First-principles data

When a (11-20) film of InGaNAs (about 8 Å thick (on the ordered crystal's own axes)) is calculated with PBE+D3(BJ), the ionization potential (IP) is 5.08 eV.
We ran DFT (PBEsol) on the (010) surface plane of Sn₂Si₂Ge₃C (#8) (5.8 Å film) and found that its workfunction is 4.42 eV.
We ran DFT (PBEsol) on the (112̄0) surface plane of GeSi₃ (#160) (7.8 Å film, hydrogen-capped) and found that its ionization potential (IP) is 4.63 eV.
We ran PBE+D3(BJ) on a neutral carbon-on-selenium antisite defect (C_Se) in MgPbCSe (#160) (28-atom cell, from the pure elements) (remark: doubtful: it includes the strain energy of another functional's geometry) and found that its formation energy E_f is 3.31 eV.
When a neutral arsenic-site vacancy (V_As) (next to 3 Al and 1 In) in InGaAlAs₃ (#156) (24-atom cell) is calculated with DFT (PBEsol), the mean outward relaxation of the nearest neighbours around the defect is -0.207 angstrom and the largest displacement of a host atom is 0.954 angstrom.
When BaSrHf2O6 (I-42m) is calculated with MACE-MPA-0 (machine-learned potential), the mean atomic volume is 14.4 Å^3/atom.
When the (101̄0) surface plane of Mg₂ZnO₃ (#164) (5.1 Å film) is calculated with DFT (PBEsol), the ionization potential (IP) is 5.86 eV.
We ran AM05 on the (110) surface plane of Al₂Cu (#47) (8.7 Å film) (remark: doubtful: it includes the strain energy of another functional's geometry) and found that its surface formation energy is 1.15 J/m^2.
We ran DFT (PBE) on YScAl4N6 (Cm) and found that its reciprocal of the direction-averaged inverse hole effective mass is 0.484 m_0 and its ΔH_mix relative to YSc₅N₆ (C2/m) and YAl₅N₆ (C2/m) is 66.33 meV per atom.
We ran PET-OMAD-S (machine-learned potential) on a neutral aluminum-site vacancy (V_Al) in GaAl₂AsSb₂ (#8) (30-atom cell, from the pure elements) and found that its formation energy E_f is 2.40 eV.
When a (100) film of CoCuAl (about 7 Å thick, with Sn for the outermost Al) is calculated with DFT (PBEsol), the DOS within ~0.2 eV of E_F is 0.915 states/eV per atom, the near-E_F spin polarization is -19.18 % and the highest spin magnetic moment among all atomic sites is 1.321 μB.
We ran DFT (LDA) on antimony substituting for germanium (Sb_Ge) in Ge₂SiN₄ (#122) (1 in 8) (remark: doubtful: it includes the strain energy of another functional's geometry) and found that its ΔE_sub is 3.34 eV.
We ran DFT (PBEsol) on the (100) surface plane of RhCo (#12) (12.5 Å film) and found that its magnetic moment per atom is 1.15 μB per atom.
We ran DFT (PBEsol) on a neutral lithium-on-arsenic antisite defect (Li_As) in LiCoAs (#129) (24-atom cell) and found that its DOS within ~0.4 eV of E_F is 0.509 states/eV per atom.
We ran PW91 on a sheet of PbBrI (#156) (1 layer) and found that its calculated VBM–CBM gap is 2.75 eV.
When the (11-20) surface of Cd2HgSeTe2 (P3m1) (6.8 Å film) is calculated with DFT (LDA), the electron affinity (EA) is 4.43 eV.